DFT results

We ran transition-state theory on RPBE//r²SCAN+rVV10 on the reaction O-TaCl4* + H2O → O-TaCl3(OH)* + HCl (co-reactant's ligand exchange; following O-H* + TaCl5 → O-TaCl4* + HCl; the grafted Ta is bonded to one O and two OH of the surface) on hydroxylated α-Al2O3(0001), with 15.3 bridging OH per nm² (1.37 nm² supercell) (remark: r2SCAN+rVV10 missed its lab check on barriers; a higher saddle may lie on the way; a lower path may exist) and found that its log10 of the rate constant of crossing the barrier in s⁻¹ (from the adsorbed state, 300 °C) is 4.2 and its log10 of the rate constant of crossing the barrier in s⁻¹ (from the adsorbed state, 400 °C) is 5.4.